Simulation summary

[HSE06] O vacancy defect near the interface of an amorphous Al2O3 film with a β-Ga2O3(-201) substrate, 1.0 Å into the amorphous Al2O3 from interface 2, at a site bonded to 3 Al (remark: one site in one model; this method missed its lab check): isotropic Al-27 hyperfine coupling of the atom with the most spin (charge state +1) = 234.9 MHz
[HSE06] near-interfacial V_O in an amorphous HfO2/Al2O3 bilayer, both layers amorphous, 5.1 Å into the amorphous Al2O3 from interface 2, at a site bonded to 3 Al (remark: one site in one model; this method missed its lab check): isotropic Al-27 hyperfine coupling of the atom with the most spin (charge state +1) = 627.4 MHz
[HSE06] O vacancy with 2 Al in place of 2 Hf beside it near the interface of monoclinic HfO2(001) on amorphous SiO2, 0.7 Å into the monoclinic HfO2 from interface 1 (remark: one site in one model; this method missed its lab check): isotropic Al-27 hyperfine coupling of the atom with the most spin (charge state -1) = 551.4 MHz